First-principles data

Crystal & Space group & Case & Theory & Electronic density of states near the Fermi level (within about 0.2 eV) [states/eV per atom] \\
\hline
Ba2PtSi & Amm2 & (010) surface, 10.1 Å film & HSE06 & 0.596 \\